DFT results

* first transition state in the aqueous cleavage of the Ge-O bond of Ge(OH)F2-OSiH3 (a cluster model of SiGe's oxide) by HF, 3 further explicit waters, etchant at 1 mol/L, associative path; at this point: Ge-F forms and 2 H transfers: B3LYP-D4/C-PCM length of the Ge–O bond to the leaving group 1.755 Å, magnitude of the imaginary frequency ν‡ 116 cm-1, length of the forming Ge–F bond 2.432 Å, angle between the incoming and leaving groups at the reaction center 80 °
* the reaction CH3N(C)CH(O)CHN(C)CH3* → CH3N(C)CHCHO* + CH3NC* on Co(0001): harmonic transition-state theory on rev-vdW-DF2 (remark: this method missed its lab check on barriers) log₁₀ of the forward rate constant kf (s⁻¹) at 200 °C 10.2, log₁₀ of the forward rate constant kf (s⁻¹) at 300 °C 11.0, log₁₀ of the forward rate constant kf (s⁻¹) at 400 °C 11.6, log10 of the reverse rate constant in s⁻¹ at 300 °C, per site at unit coverages 4.9
* α-cristobalite SiO2(101) with 4.9 single silanols per nm², etch step (*O)SiF3 + HCl(g) + H2O(g) → *OH + H2O(g) + SiClF3(g) (HCl breaking the last Si-O back bond, with H2O as the proton's relay; once the site has reacted with 2 HF), 1.63 nm² cell: RPBE//r²SCAN+rVV10 (remark: not checked against measurements) E(separated products) − E(separated reactants) 0.10 eV, ΔEr for the most favorable site identified (isolated reactants → isolated products) -0.05 eV, energy of the adsorbed products relative to the separated reactants 0.06 eV, energy required to desorb both gaseous products 0.04 eV
* indium gallium oxide (amorphous, 3 In per 1 Ga), Ga atom (bonded to 5 O; 3.46 Å from the defect) at an O vacancy with one H 3.2 Å away (charge -1; as H on metal; the missing O was bonded to 4 In; the metals nearest to the vacant site are In at 1.8 Å, In at 1.8 Å, In at 2.4 Å, In at 3.8 Å and In at 3.8 Å): LAK on r²SCAN geometries (remark: such values missed their lab check; a learned potential made the glass; metals trap two of the electrons, and in HSE06 such forms are almost never as stable as charge +1) NQCC C_Q for Ga-71 20.4 MHz
* amorphous InGaZnO4 slab bearing 6.9 OH per square nanometer of surface, band of the O-H stretch of OH bonded to Ga (one mode per cell) at the reacting site after the step O-Si(SiCl3)Cl2* + H2O → O-Si(SiCl3)Cl(OH)* + HCl (earlier: Si2Cl6 binds at O-H and loses Cl as HCl; SiCl3 = trichlorosilyl), 1.2 nm² cell: PBEsol (remark: one small patch, and a learned potential made the glass; another conformer than in r2SCAN+rVV10; the product may have lower forms) mean bond distance of the stretching bonds 0.973 Å
* fluorinated monoclinic HfO2(-111), with 18.3 F per nm², band of the Hf-F stretch of F bonded to two Hf (mixed with the skeletal bend at Hf bonded to four F and three O; skeletal bend at Hf bonded to three F and four O; the lower in wavenumber of 2 such; 3 modes per cell), 1.3 nm² cell: PBEsol (remark: such values missed their lab check in r2SCAN+rVV10; less sure, as it couples to atoms that were held) harmonic freq. (intensity-weighted avg.) 366 cm-1
* adsorbate-free Cu(100), Si atom (bonded to 3 C and Cl) of intact adsorbed SiMe3Cl, coverage 0.99 per nm²: PBEsol ΔSCF on r²SCAN+rVV10 geometries (remark: not checked against measurements; the hole is probably overscreened in this small cell) BE(Si 2p3/2) + Φ(adsorbate-free surface) − BE(Si 2p3/2, Si bonded to 3 C and Cl in SiMe3Cl gas) -0.77 eV
* amorphous In-Ga oxide (In:Ga = 2:1), O atom (bonded to 1 In and 2 Ga at 1.84 to 2.17 Å), defect-free, quenched sample 7: r²SCAN with semicore states (remark: such values missed their lab check; a learned potential made the glass) ¹⁷O quadrupole coupling constant (C_Q) 4.57 MHz
* clean SnO2(110) (rutile), ligand transfer O* + PF5 → O-PF4* + F*, which hands F to a top Sn atom (originally bonded to 5 O), 1.29 nm² cell: rev-vdW-DF2//r²SCAN+rVV10 (remark: not checked against measurements; sensitive to the slab's thickness) E_ads of the reactant prior to reaction (more negative = stronger binding) -1.38 eV, reaction energy referenced to the separated reactants -1.41 eV
* cubic ordered AlSb0.125As0.875 in F-43m, no. 216, Be at the Al position, an ordered alloy, on the 16e site with 3 As + 1 Sb neighbours at a mean 2.49 Å: HSE06 (remark: not checked against measurements) maximum stable charge state, q_max 0.00 e, lowest stable charge state -1 e
* w-AlN, Li at the Al position, charge -1, spin 1/2, about C3v symmetry: DD-PBE0 on HSE06 geometries total net spin on aluminum atoms 0.00 electrons, total net spin on lithium atoms 0.02 electrons, total net spin on nitrogen atoms 0.98 electrons
* gallium zinc oxide (amorphous, 1 Ga per 1 Zn), Ga atom (with a share of the trapped electrons; neighbours O at 1.87, 1.90 and 1.99 Å; nearest metal Ga at 2.46 Å; 4.18 Å from the defect) at interstitial H (charge -1; as a hydroxyl; nearest metals Zn at 2.4 Å, Zn at 2.5 Å, Ga at 2.6 Å, Ga at 2.8 Å and Zn at 3.0 Å): r²SCAN (remark: such values missed their lab check; a learned potential made the glass; metals trap two of the electrons; includes a lasting rearrangement of the glass) NQCC C_Q for Ga-71 20.8 MHz, quadrupole asymmetry parameter η 0.49
* reaction Ru(acac)2(CO)2* + O* → Ru(acac)2(CO)* + CO2* on Ru(10-11), acac: acetylacetonate: RPBE//rev-vdW-DF2 (remark: the barrier may be far too high, as the path may not begin at the reactant's lowest pose; only an estimate, as no saddle converged) activation energy relative to the separately adsorbed reactants 1.55 eV
* cubic Mo in Im-3m, no. 229, pair of substitutional Cl and S atoms on the Mo sublattice, 108-site supercell: r²SCAN (remark: the two sharing one site, which wasn't tried, may be lower) Cl–S distance in the lowest-energy configuration found 2.84 Å
* oxygen vacancy (V_O) close to the interface of indium-terminated InP(001) with HfO2, 1.2 Å into the amorphous HfO2 from interface 1, the upper cation-terminated (001) face of InP against HfO2, at a site bonded to 2 Hf + 1 In: HSE06 (remark: one site in one model; a metastable level; this method missed its lab check) (+1/0) charge transition level above the VBM of InP 1.00 eV, E_CBM(InP) − ε(+1/0) 0.32 eV, +1/0 CTL referenced to the VBM of amorphous HfO2 2.74 eV, conduction band minimum of amorphous HfO2 minus the (+1/0) charge transition level 2.81 eV
* monoclinic ZrO2, Cd at the Zr position, net spin 1 μB at charge +1 and 0 μB at charge 0: DD-r²SCAN (remark: the same atoms are lower as another defect; the carrier changes its orbital on the way; the host also self-traps holes; from an extrapolated curve; such barriers missed their lab check, and real ones can be far lower) ΔEb for hole capture, q = 0 (classical, from potential energy curves along the configuration coordinate) 0.00 eV
* 4H-SiC, complex formed by Cl at the C position and Al at the Si position, 4H polytype, charge -1, spin 1/2, on the hexagonal site of C and the quasi-cubic site of Si, about C1 symmetry, nucleus: C with 4 Si at 1.83 to 1.90 Å, 1.83 Å from the atom with the most spin: r²SCAN on HSE06 geometries local spin population from Voronoi analysis 0.031 electrons
* reaction SiH3N(CH3)2* → SiH2N(CH3)2* + H* on Si-terminated IrSi(011) (axes b < a < c) precovered with 3.8 N(CH3)2 per nm², 1.57 nm² cell: RPBE//rev-vdW-DF2 (remark: the layer rearranges into a higher form than its reference, and a lower one may exist; the clean surface's value is doubtful) change in apparent activation energy relative to the clean surface, both measured from the gas phase 2.22 eV
* O monovacancy close to the am-SiO2/beta-Ga2O3(010) heterointerface, 0.4 Å into the amorphous SiO2 from interface 1, at a site bonded to 2 Ga + 1 Si: TASK (remark: one site in one model; not converged with the cell's size; the same calculation in HSE06 missed its lab check) effective electron correlation energy, U_eff, of the defect in charge state +1 -1.07 eV
* amorphous multicomponent oxide with In, Ga and Zn cations in a mole ratio of 3:1:1, 11 O atoms (those within 4 Å of the defect) at an O vacancy (charge 0; the missing O was bonded to 4 In; nearest metals In at 1.9 Å, In at 2.3 Å, In at 2.6 Å, In at 2.6 Å and In at 2.8 Å): r²SCAN (remark: not checked against measurements; a learned potential made the glass; it may ionize in a larger cell) mean O 1s ΔBE (initial state, same atoms, defective minus defect-free) 0.07 eV
* SiH3Cl on C6H6-precovered (1.8 nm⁻²) Si-terminated tetragonal MoSi2(112), 1.65 nm² cell: rev-vdW-DF2 Si–H bond distance in the adsorbate 1.49 Å, Si–Cl bond distance in the adsorbate 2.08 Å
* Sn in I41/amd, white-tin-type structure, in shear on (010) along [100], other stresses relaxed: RPBE (remark: not checked against measurements; the structure may change to another form before the highest stress) engineering shear strain γm corresponding to the stress maximum 13.1 %
* hexagonal GaS in P6_3/mmc, no. 194, β-GaS-type structure, in tension along [0001], other stresses relaxed: rev-vdW-DF2 (remark: not checked against measurements) critical engineering strain εc at peak tensile stress 8.6 %
* zinc-blende SiGe in F-43m, C on Si's site next to a vacancy of Ge, an ordered alloy, net spin 1 μB at charge -1 and 0 μB at charge -2: HISS (remark: the same atoms are lower as another defect; such values missed their lab check) structural relaxation energy of the q = -1 state from the atomic positions of the q = -2 state 0.19 eV, S (q = -1, from the q = -2 geometry) 7.7, ħΩ (charge -1, -1/-2 configuration coordinate) 25 meV, structural relaxation energy of the q = -2 state from the atomic positions of the q = -1 state 0.17 eV, S (q = -2, from the q = -1 geometry) 7.0, ħΩ (charge -2, -1/-2 configuration coordinate) 24 meV
* Si-I, complex formed by Sn at a substitutional site and Au at a substitutional site, in its lowest form at each charge: HSE06 (remark: the spin is unsure) lowest eigenvalue of the elastic dipole tensor in charge state -1, with the Fermi level at the VBM (positive for lattice expansion) -3.1 eV, middle of the three eigenvalues of the elastic dipole P, charge state q = -1, Fermi level pinned at the VBM, P > 0 for expansion 13.3 eV, highest principal component of the elastic dipole tensor, P_max (charge state -1, Fermi level at the valence band maximum, positive for expansion of the host) 14.4 eV
* surface-fluorinated α-Al2O3(0001), 15.3 F nm⁻², reaction Al(OiPr)2* + F* → Al vacancy + AlF(OiPr)2(g) at a top Al atom (originally bonded to 3 O and 3 F), 1.37 nm² cell: HSE06-D3(BJ)//r²SCAN+rVV10 (remark: not checked against measurements; a state may be metastable) energy required for desorption of the etch product 4.48 eV
* monoclinic Ga2O3, complex formed by Li at the Ga position and Be at the Ga position, charge -2, spin 1/2, on the Ga site with 4 O at a mean 1.84 Å and the Ga site with 6 O at a mean 2.00 Å, about C1 symmetry, nucleus: O with 3 Ga at 1.86 to 1.95 Å, 2.67 Å from the atom with the most spin: PBEsol on HSE06 geometries Fermi contact hyperfine coupling a_iso of ¹⁷O -10.4 MHz, uniaxial hyperfine constant b of the oxygen-17 nucleus (A∥ = a + 2b) -16.7 MHz, quadrupolar coupling constant χ of oxygen-17 4.43 MHz, local spin population from Voronoi analysis 0.102 electrons
* Hf0.5Zr0.5O2 (polar orthorhombic, No. 29) doped with Y and W on 6.25% and 3.12% of the cation sites respectively, stress-free, one quasi-random Zr15Hf14Y2WO64 cell, uniform polarization reversal with the polar and spacer layers swapping roles: PBEsol (remark: the same calculation in r2SCAN+rVV10 missed its lab check; real films switch at far lower fields) homogeneous-switching coercive field from the path's steepest slope, forward 11.2 MV/cm, Ec (intrinsic, max. path slope, backward) 11.1 MV/cm
* wurtzite GaN in P6_3mc, no. 186, complex formed by a vacancy on the Ga sublattice and Sc at the Ga position, charge 0, spin 3/2, about Cs symmetry, nucleus: N with 3 Ga at 1.92 to 1.94 Å, with the most spin, mean of 2 alike: HSE06 l = 1 component of the spin population in the atom's PAW sphere 0.525 electrons
* substitutional Ta at the Si site 1.9 Å below the Co/Si-terminated CoSi2(110) surface: r²SCAN+rVV10 on rescaled rev-vdW-DF2 geometries (remark: the same calculation in rev-vdW-DF2 missed its lab check on pure metals) E_sub (Ta replacing Si, solid Ta and Si as references) 0.38 eV, ΔE_seg (this site minus the equivalent site at 3.8 Å depth) -0.24 eV
* atomic Cl adsorbed on Si-terminated tetragonal WSi2(112) precovered with 16.9 F per nm², 1.24 nm² cell: optB88-vdW//rev-vdW-DF2 (remark: the same calculation in rev-vdW-DF2 missed its lab check on clean surfaces; the surface itself rearranges; the layer rearranges into a higher form than its reference, and a lower one may exist; the layer has a lower arrangement that the search missed; may include a further rebuilding of the surface) surface binding energy of the adsorbate, Eb (negative if bound) -2.77 eV, coverage-induced change in adsorption energy from the clean surface (positive if weaker) 1.03 eV
* amorphous multicomponent oxide with In, Ga and Zn cations in a mole ratio of 1:4:1, Ga atom (bonded to 4 O; 3.30 Å from the defect) at interstitial H (charge -1; as a hydroxyl; nearest metals Ga at 2.4 Å, Zn at 2.4 Å, Ga at 2.5 Å, Ga at 2.5 Å and In at 2.8 Å): r²SCAN (remark: not checked against measurements; a learned potential made the glass; metals trap two of the electrons, and in HSE06 such forms are almost never as stable as charge +1; without the cell's charged background, about 0.2 eV higher per unit of positive charge; with the core hole its sign may differ) initial-state chemical shift of the Ga 1s binding energy from its mean in the defect-free film -0.09 eV, initial-state Ga 1s core-level shift (CLS) from the same atom's binding energy in the pristine structure -0.09 eV